Computed values

r2SCAN on HSE06 geometries gives Mg on Hf's site next to a vacancy of O in HfO2 [Pca21] (charge +1, spin 1/2, on the O site with 3 Hf at a mean 2.10 Å, about C1 symmetry, nucleus: O with 1 Mg at 2.06 Å and 3 Hf at 2.10 to 2.21 Å, 2.86 Å from the atom with the most spin) (remark: this charge is never the stable one; the electron may be partly the host's own) a net spin on the atom (in its Voronoi cell) of 0.026 electrons.

r2SCAN on HSE06 geometries predicts that the Sc$_{\mathrm{Si}}$–C$_{\mathrm{i}}$ pair in 4H-SiC [#186] (4H polytype, charge 0, spin 1/2, on the quasi-cubic site of Si, about Cs symmetry, nucleus: C with 3 Si at 1.81 to 1.83 Å and 1 Sc at 2.11 Å, 3.03 Å from the atom with the most spin) has a net spin on the atom (in its Voronoi cell) of 0.037 electrons.

PBEsol on HSE06 geometries predicts that the Ge$_{\mathrm{Si}}$–Te$_{\mathrm{Si}}$ pair in Si (charge +1, spin 1/2, about C3v symmetry, nucleus: Si with 4 Si at 2.35 to 2.36 Å, 3.61 Å from the atom with the most spin, mean of 3 alike) (remark: probably depends on the cell's size; sensitive to the k-mesh) has a net spin on the atom (in its Voronoi cell) of 0.008 electrons.